DFT results

cleavage of the GeBr–Br bond in gas-phase GeBr₂ | B2GP-PLYP-D3(BJ)//ωB97X-D3(BJ) (remark: not checked against measurements) | BDE at 0 K: 3.43 eV
bare Si(100), with buckled dimers (p(2×2)) versus amorphous SiO2 with 4.1 OH per nm², initial uptake of Si2H6 with no inhibitor, precursor at 10 Pa | transition-state theory on optB88-vdW//r2SCAN+rVV10 (no better than guessing on published processes) (remark: r2SCAN+rVV10 missed its lab check on sticking probabilities; first steps on ideal surfaces, not a film's selectivity; one patch of a glass that a learned potential made; the limits are for a further step that takes 1 s or no time; the slab has a lower form; this approach missed its lab check on selectivity) | lower bound on log10 of the uptake rate on bare silicon relative to SiO₂ at 500 °C: 6.5 | lower bound on log10 of the uptake rate on bare silicon relative to SiO₂ at 600 °C: 5.7 | log10 uptake rate ratio (bare Si/SiO₂, 500 °C, upper bound): 8.3 | log10 uptake rate ratio (bare Si/SiO₂, 600 °C, upper bound): 7.4
intermediate in the aqueous cleavage of the Si-O bond of Si(OSiH3)3-OH (a cluster model of SiO2) by water (helped by H3PO4), 3 further explicit waters, etchant at 1 mol/L, associative path; at this point: adduct | ωB97M-V/SMD//B3LYP-D4 | Wiberg bond index of the Si–O bond to the leaving group: 0.36 | intrinsic atomic orbital partial charge on the central silicon atom: 1.87 e | partial charge on the leaving oxygen from intrinsic atomic orbital analysis: -0.70 e
clean (0001) surface of ruthenium, reaction [C6H5N]H* + AlEt3 → [C6H5N]AlEt2* + C2H6 (AlEt3 = triethylaluminium) at a full inhibitor layer of aniline (bound by aniline → C6H6N* + ½ H2; 1.9 per nm²), surface cell area 1.57 nm², p = 10 Pa | transition-state theory on rev-vdW-DF2//r2SCAN+rVV10 (remark: not checked against measurements; a higher saddle may lie on the way; with estimated vibrations) | base-10 logarithm of the unimolecular rate constant from the adsorbed state in s⁻¹ at 250 °C: 2.9
reaction [RuCl2(CO)3]2(g) + 10 SiH3Cl(g) → Ru2Si3(s) + 7 SiCl2(g) + 6 CO(g) + 15 H2(g) | ωB97M-V with measured sublimation enthalpies and rev-vdW-DF2's formation energy of the solid (remark: this method missed its lab check) | ΔH_rxn(298 K): 6.64 eV
aluminium nitride (AlN) (P6₃mc), wurtzite, uniaxial tension along [10-11], all other stress components relaxed | r2SCAN | shortest interatomic distance d(Al–N) at the highest stress for pairs that were neighbours before straining: 1.85 angstrom | largest separation of initially neighbouring aluminum and nitrogen atoms at the highest stress reached: 2.23 angstrom
iridium (Ir) (Fm-3m), Ir vacancy pair | r2SCAN (remark: this method missed its lab check on diffusion in compounds, but not in pure metals) | diffusion barrier: 1.60 eV | E_f + Em: 4.87 eV | activation energy for migration, measured from the lowest-lying metastable configuration on the path: 1.27 eV
low-density a-InGaZnO₄ model with ρ = 5.24 g·cm⁻³, In atom (bonded to 5 O; to 6 O without the defect; 2.32 Å from the defect) at an O vacancy holding one H (charge +1; as H on metal; the missing O was bonded to 2 In and 1 Ga; nearest metals Ga at 1.8 Å, In at 2.3 Å, In at 2.4 Å, Ga at 3.3 Å and In at 3.4 Å) | r2SCAN (remark: not checked against measurements; a learned potential made the glass; without the cell's charged background, about 0.2 eV higher per unit of positive charge; with the core hole its sign may differ) | In 1s XPS binding energy shift (initial-state approximation) referenced to the mean of all In sites in the defect-free film: 0.15 eV | defect-induced initial-state shift in the In 1s binding energy of the same atom: 0.38 eV
Ruddlesden-Popper-type Sr₃Ti₂O₇ with 1 La and 1 Sc substituting for Sr and Ti, respectively, per 2 formula units, lowest arrangement found, stress-free, space group P1, the ideal Ruddlesden-Popper cell's axes a ≤ b | PBEsol (remark: not checked against measurements) | unit-cell dimension a: 3.927 angstrom | unit cell parameter b: 3.940 angstrom | c-axis length: 20.286 angstrom | V/f.u.: 156.95 Å3 | average M–X–M angle between connected octahedra: 171.0 ° | largest cell-angle deviation Δθ_max from 90°: 0.3 °
BF3 adsorbed on α-quartz SiO2(0001) with 9.7 geminal silanols per nm², coverage 0.70 per nm², intact | rev-vdW-DF2//r2SCAN+rVV10 (remark: the same calculation in r2SCAN+rVV10 missed its lab check) | adsorbate binding energy Eb (more negative = stronger binding): -0.50 eV
electron-induced dipolar dissociation of gaseous POCl into Cl⁻ and PO⁺ | PBE0-D3(BJ)//ωB97X-D3(BJ) (remark: not checked against measurements) | thermodynamic energy threshold E_thr at 0 K: 8.88 eV
diamond cubic elemental silicon (Fd-3m), Ge substitutional adjacent to an interstitial Cr atom, charge +1, spin 5/2, about C2v symmetry, nucleus: Si with 4 Si at 2.33 to 2.35 Å, 4.82 Å from the atom with the most spin, mean of 2 alike | HSE06 | local spin population from Voronoi analysis: 0.010 electrons | integrated s spin density inside the atomic PAW sphere: 0.002 electrons | integrated d spin density inside the atomic PAW sphere: 0.002 electrons
transition state in the aqueous cleavage of the Ge-Si bond of GeH-Si at a corner of a ten-atom cage cut from silicon and capped with H, as on a (111) face, with Si elsewhere (a cluster model of SiGe) by HF2⁻, 3 further explicit waters, etchant at 1 mol/L, direct path with no adduct; at this point: Ge-F forms, Ge-Si breaks and H transfer | B3LYP-D4/C-PCM | d(Ge–Si) for the bond to the leaving group: 3.526 angstrom | imaginary frequency magnitude: 93 cm⁻¹ | Ge···F distance for the bond being formed: 1.871 angstrom | angle between the incoming and leaving groups at the reaction center: 173 °
amorphous Al₂O₃ with 7.2 OH/nm², reaction O-H* + Ru(cymene)(chd) → O-Ru(cymene)(chd·H)* (Ru(cymene)(chd) = (1,3-cyclohexadiene)(p-cymene)ruthenium), surface cell area 1.11 nm², p = 10 Pa | transition-state theory on optB88-vdW//r2SCAN+rVV10 (remark: r2SCAN+rVV10 missed its lab check on sticking probabilities; a lower path may exist; crowded by its periodic images; includes a surface proton's move; one patch of a glass that a learned potential made; the saddle may be that of another motion; the slab has a lower form) | kB T² d ln k/dT for the reaction from the adsorbed state at 250 °C: 0.92 eV | base-10 logarithm of the unimolecular rate constant from the adsorbed state in s⁻¹ at 250 °C: 2.7 | log10 of the forward rate per site in s⁻¹ at 250 °C, ignoring the reverse reaction: 1.4
moly disilicide (MoSi₂) (I4/mmm), Zn at the Mo position | optB86b-vdW on r2SCAN geometries (remark: not checked against measurements; may not be converged with the cell's size) | solution energy of Zn relative to bulk Zn and bulk Mo: 3.76 eV
B-doped wurtzite GaN with B on 16.7% of cation sites, (0001) film, εxx = εyy = +1%, single SQS cell (Ga₄₀B₈N₄₈) | r2SCAN+rVV10 (remark: this method missed its lab check) | basal-plane high-frequency permittivity ε∞,11, 3 ∥ c: 5.42 | high-frequency relative permittivity ε∞ along c: 5.53